First-principles data

Q: What does PBEsol+D3 give for rock-salt indium(II) selenide [Fm-3m, no. 225]?
A: The density of electronic states g(E) within roughly 0.2 eV on either side of the Fermi level is 0.462 states/eV per atom and the mean Fermi speed is 9.138 10⁵ m/s.